Computed values

| Crystal | Symmetry | Theory | Remark | Heat of formation [eV atom⁻¹] |
|---|---|---|---|---|
| Cd8SSeTe6 | Pmm2 | PBE+D4 | doubtful: it includes the strain energy of another functional's geometry | -0.41 |